DFT results

According to G0W0@HSE06, Li4NbO5 (space group C2/c) has a smallest same-spin direct gap from G0W0 on top of HSE06 of 4.00 eV, a spin splitting of the conduction band edge (HSE06+G0W0) of 2.82 eV, a G0W0 quasiparticle band gap with an HSE06 starting point of 4.00 eV and an energy separation between spin-up and spin-down valence band maxima from one-shot GW on HSE06 of 0.00 eV.
At the G0W0@HSE06 level, Cr4FeCuS8 (space group F-43m) shows a smallest same-spin direct gap from G0W0 on top of HSE06 of 1.38 eV, a spin splitting of the conduction band edge (HSE06+G0W0) of 0.81 eV, a G0W0 quasiparticle band gap with an HSE06 starting point of 1.06 eV and an energy separation between spin-up and spin-down valence band maxima from one-shot GW on HSE06 of 0.22 eV.